Calculated properties

tetragonal LaYCu₂Sb₄ (lanthanum yttrium copper antimonide) [P4mm, tetragonal], ε_[100] = +1.2%, uniaxial / MACE-MPA-0 (machine-learned potential) / energy relative to the unstrained cell: 0.893 meV/atom / uniaxial stress, positive in tension: 0.988 GPa
TiTaNi2Al4 [Pmm2], +1.5% shear strain between [001] and [010] / revTPSS (remark: doubtful: it includes the strain energy of another functional's geometry) / energy relative to the unstrained cell: 0.252 meV/atom
rhombohedral HgZnSSe [R3m, rhombohedral], under biaxial strain of +3% in the (0001) plane / Stillinger-Weber (force field) / energy relative to the unstrained cell: 16.32 meV/atom / mean in-plane stress, positive in tension: 3.563 GPa
Ag3Cu3Sn2 [Pmm2], +0.75% biaxial strain in the (001) plane / PET-OMAD-S (machine-learned potential) / energy relative to the unstrained cell: 0.590 meV/atom / mean in-plane stress, positive in tension: 0.539 GPa
cubic IrSi (iridium silicide) [P2₁3, cubic], ε_[001] = +0.5%, uniaxial / CHGNet 0.3.0 (machine-learned potential) / energy relative to the unstrained cell: -0.048 meV/atom / uniaxial stress, positive in tension: -0.157 GPa
orthorhombic Mn-Fe-Pt-Pd compound MnFe₃Pt₂Pd₂ [Pmmm, orthorhombic], ε_[100] = -2.4%, uniaxial / MACE-MPA-0 (machine-learned potential) / energy relative to the unstrained cell: 2.648 meV/atom / uniaxial stress, positive in tension: -2.293 GPa
trigonal Pb₂SbBr [P3m1, trigonal], under biaxial strain of +1.5% in the (0001) plane, other dimensions fixed / PET-OMat-S (machine-learned potential) / energy relative to the unstrained cell: 2.754 meV/atom / mean in-plane stress, positive in tension: 0.683 GPa
orthorhombic Re₃B (rhenium boride) [Cmcm, orthorhombic], ε_[100] = -0.8%, uniaxial / DFT (PBE) (remark: doubtful) / energy relative to the unstrained cell: 1.057 meV/atom
orthorhombic W₃MoSe₈ (tungsten molybdenum selenide) [Imm2, orthorhombic], under biaxial strain of +1% in the (010) plane / PBE+D3(BJ) / energy relative to the unstrained cell: 2.664 meV/atom / mean in-plane stress, positive in tension: 2.212 GPa
Ge5SSe2Te2 [Cm], -3% biaxial strain in the (001) plane / PET-OMAD-S (machine-learned potential) / energy relative to the unstrained cell: 7.653 meV/atom / mean in-plane stress, positive in tension: -1.656 GPa
orthorhombic In₃PAs₂ [Pmm2, orthorhombic], under biaxial strain of +2% in the (001) plane, other dimensions fixed / GFN1-xTB (tight binding) / energy relative to the unstrained cell: 7.970 meV/atom / mean in-plane stress, positive in tension: 2.223 GPa
orthorhombic TaNbAsP [Pmm2, orthorhombic], ε_[010] = -0.8%, uniaxial / DFT (PBEsol) / energy relative to the unstrained cell: 0.731 meV/atom / uniaxial stress, positive in tension: -1.706 GPa